DFT results

solid In(C10H18NO2)2Cl (C10H18NO2 has SMILES CCOCCCN=C(C)C=C(C)[O-]), hypothetical molecular crystal built by substitution into the Ga analogue's structure, P21/c, 4 f.u. per primitive cell; rev-vdW-DF2; average length of the In–Cl bonds: 2.446 Å; average length of the In–O bonds: 2.122 Å; average length of the In–N bonds: 2.201 Å; closest intermolecular C···H contact: 2.66 Å; closest intermolecular Cl···H contact: 2.72 Å; minimum intermolecular H–H distance: 2.23 Å